First-principles data

r2SCAN ΔSCF on r2SCAN+rVV10 geometries run on bare Cu2O(111), surface Cu atom (bonded to 2 O; 0.9 Å below the adsorbate-free surface's top heavy atom; one of 2 alike) beside reacted trisilylamine (split into H8NSi3 (on Cu and O) and H (on Cu)), coverage 0.81 per nm² (remark: its lab check passed, but had no case like this; another termination may be more stable; the surface is metastable, as it has a lower form; other products may be lower; less sure for a transition metal in a compound) finished: binding energy offset of the copper 2p3/2 photoemission peak from the substrate's own peak = 0.22 eV, Cu 2p3/2 XPS shift due to initial-state effects, measured from the substrate's own peak = -0.26 eV, core-hole screening contribution to the Cu 2p3/2 BE shift relative to the substrate signal = 0.48 eV